We ran HSE06 with independent particles, at long wavelengths on Cu2InAlSe2S2 (P1) and found that its static birefringence Δn (HSE06, IPA) is 0.040 and its n(0) (HSE06, IPA) is 2.48. When Sr3Pd2P3 (P-62m) is calculated with r2SCAN, the cell volume per atom is 24 Å^3/atom. We ran r2SCAN on AgCd2InS4 (Cm) and found that its clamped-ion permittivity ε∞ computed with the r2SCAN functional is 6.15. When ZrCu2Zn (Fm-3m) is calculated with r2SCAN, the magnetic moment is 0.0 μB per atom. When Sm3AuO6 (P-1) is calculated with r2SCANh, the ΔHf is -2.9 eV atom⁻¹. When Al2SbAs (P-4m2) is calculated with G0W0 with spin-orbit coupling, the theoretical band gap is 1.4 eV. We ran r2SCAN0 on alpha-quartz beryllium fluoride (P3_121) and found that its electronic dielectric constant is 1.75, its lowest zone-center optical phonon frequency is 97 cm⁻¹ and its wavenumber of the highest vibrational mode at the Brillouin zone center with TO–LO splitting is 1019 cm⁻¹. We ran r2SCAN on Na2Ti2As2O (I4/mmm) and found that its ΔHf is -1.4 eV atom⁻¹. When CuCd2AlTe4 (I-42m) is calculated with Boltzmann equation in r2SCAN+rVV10, the proportion of κL due to wave-like phonon tunnelling at 300 K (Boltzmann equation, r2SCAN) is 2.12 %, the ratio of maximum to minimum directional lattice thermal conductivity at 300 K from the Boltzmann transport equation with the r2SCAN functional is 1.27, the κ_lat along the lowest-conductivity axis (T = 300 K, BTE, r²SCAN) is 3.62 W m⁻¹ K⁻¹, the average frequency-normalised phonon linewidth at 300 K (Boltzmann transport, r2SCAN) is 1.71 % and the Tr(κL)/3 at 300 K from DFT (r2SCAN) and the Boltzmann transport equation is 4.26 W m⁻¹ K⁻¹. We ran r2SCAN+U on Ca2VO3 (C2/m) (temperature: 300) (remark: without scattering by spins) and found that its largest eigenvalue of κ_lat (r2SCAN+U, phonon BTE, T = 300 K) is 22.08 W m⁻¹ K⁻¹, its r2SCAN+U BTE mean phonon thermal conductivity at 300 K neglecting phonon-isotope scattering is 20.90 W m⁻¹ K⁻¹, its κL along a at 300 K (BTE, r2SCAN+U) is 21.78 W m⁻¹ K⁻¹, its lattice contribution to the thermal conductivity along b at 300 K (Peierls–Boltzmann equation, r2SCAN with a Hubbard U correction) is 19.97 W m⁻¹ K⁻¹ and its lattice thermal conductivity along the c axis at 300 K (BTE, r2SCAN+U) is 20.71 W m⁻¹ K⁻¹. When cesium hexafluoronickelate(IV) (Fm-3m) is calculated with Boltzmann equation in r2SCAN, the mean relative phonon linewidth at 300 K (r2SCAN) is 10.1 %. We ran HSE06 on InAl2P3 (Imm2) and found that its theoretical band gap is 2.2 eV. When BaZn2Si2O7 (Cmcm) is calculated with r2SCAN, the theoretical smallest direct gap is 4.15 eV. When CdZn2Te3 (Cc) is calculated with G0W0 from r2SCAN (with r2SCAN's spin-orbit coupling added), the theoretical minimum direct band gap (G0W0+SOC) is 1.90 eV and the smallest vertical gap minus band gap by single-shot GW including spin-orbit effects is 0.00 eV. We ran r2SCAN+rVV10 on BaAgBiSe3 (Cmcm) and found that its cell volume per atom is 27 Å^3/atom. We ran Boltzmann equation in r2SCAN on hexagonal InGaO3 (P63/mmc) and found that its proportion of κL due to wave-like phonon tunnelling at 300 K (Boltzmann equation, r2SCAN) is 1.22 %, its ratio of maximum to minimum directional lattice thermal conductivity at 300 K from the Boltzmann transport equation with the r2SCAN functional is 1.09, its κ_lat along the lowest-conductivity axis (T = 300 K, BTE, r²SCAN) is 22.00 W m⁻¹ K⁻¹, its average frequency-normalised phonon linewidth at 300 K (Boltzmann transport, r2SCAN) is 1.57 %, its Tr(κL)/3 at 300 K from DFT (r2SCAN) and the Boltzmann transport equation is 23.27 W m⁻¹ K⁻¹ and its r²SCAN κl,avg at T = 300 K and grain size d = 20 nm is 6.84 W m⁻¹ K⁻¹. We ran r2SCAN on the (310) surface of ScZr4N4 (I4/m) and found that its E_vac − EF is 2.6 eV. When Ti2SnO6 (P-31m) is calculated with r2SCAN, on the structure from B3LYP, of the electrons alone, at long wavelengths, the r2SCAN refractive index is 2.386 and the r2SCAN birefringence is 0.272. We ran r2SCAN on Ca2Ga7Ge (P-4m2) and found that its ΔHf is -0.4 eV atom⁻¹. We ran r2SCAN on the (11-22) surface of Hf5Si3N (P6_3/mcm) and found that its E_vac − EF is 3.8 eV. We ran Boltzmann equation in r2SCAN+U on RaMn2O(AsO4)2 (C2) (remark: without scattering by spins) and found that its r2SCAN+U Boltzmann-transport phonon thermal conductivity anisotropy factor (highest/lowest direction) at T = 300 K is 1.89, its lowest directional κL at 300 K (r2SCAN+U, phonon BTE) is 1.94 W m⁻¹ K⁻¹ and its mean phonon thermal conductivity κph at 300 K calculated using r2SCAN with a Hubbard U correction is 2.67 W m⁻¹ K⁻¹. We ran r2SCAN+rVV10 on the (01-1) surface of P4O7S (P-1) and found that its ionisation energy is 7.1 eV. When BaZrN2 (P4/nmm) is calculated with r2SCAN, the theoretical density is 5.79 g/cm³ and the E_hull (compound itself excluded from the hull) is -139 meV atom⁻¹. We ran isotropic Eliashberg theory in r2SCAN on CaZnGe2 (P-3m1) (spin-orbit: if heavy) and found that its isotropic Eliashberg Tc is 0.2 K.